| formula | symmetry | system | functional | remark | result | experiment |
|---|---|---|---|---|---|---|
| SrHN | I4mm | - | r²SCAN | - | lattice constant a 3.785 angstrom; length of lattice vector c 5.994 angstrom; density 3.969 g/cm3; ⟨dNN⟩ 1.500 angstrom | - |
| Ti3GeO8 | Pmmm | - | HSE | - | calculated energy band gap 3.1 eV | - |
| Hf₂VN₃ | Immm | - | r²SCAN | without LO-TO splitting | maximum zone-center phonon frequency (no LO-TO splitting) 570 cm-1 | - |
| Cs2Sr2PAs | P4mm | - | GGA-PBEsol | - | cell volume per atom 39 Å^3/atom | - |
| m-HfO₂ | - | P = 2 GPa | GGA-PBEsol | - | calculated energy band gap 4.0 eV | HfO2 (monoclinic, P21/c) at ambient pressure: band gap 5.8 eV |
| PtCd | P4/nmm | - | GGA-PBEsol | - | density of states N(E) averaged over approximately EF ± 0.2 eV 0.473 states/eV per atom; Drude plasma energy ħω_p averaged over directions 6.209 eV; Drude ħω_p (ab-plane component) 6.554 eV; unscreened plasma frequency along c 5.453 eV; directionally averaged resistivity–mean free path product 9.791 10⁻¹⁶ Ω m²; ρλ perpendicular to the c-axis 8.378 10⁻¹⁶ Ω m² | - |
| B2 RuAl | - | shear strain of +4.5% between the [001] and [110] directions | HSEsol | - | minimum optical phonon frequency ω_min at the Γ point (imaginary modes negative) 295.0 cm-1 | - |
| HfIrGa | F4̄3m | - | r²SCAN | - | density of states N(E) averaged over approximately EF ± 0.2 eV 1.516 states/eV per atom; mean carrier speed at the Fermi energy 2.393 10⁵ m/s | - |
| γ-Ni₂SiO₄ | - | (110) plane strained biaxially by -1.6% | HSE | - | calculated energy band gap 4.6 eV | - |
| zinc-blende GaN | F-43m | -1.5% uniaxial strain along [111] | DD-PBE0 | - | calculated energy band gap 3.0 eV | unstrained GaN (cubic, F-43m): band gap 3.23 eV (300 K) |
| Bi3SbSe3Te3 | R3m | - | r²SCAN+D3(BJ) | - | lattice constant a 4.241 angstrom; length of lattice vector c 60.26 angstrom; density 7.264 g/cm3; ⟨dNN⟩ 2.977 angstrom | - |
| MgCr₂O₅ | Cmcm | - | AM05 | - | magnetic moment per atom 0.5 μB per atom | - |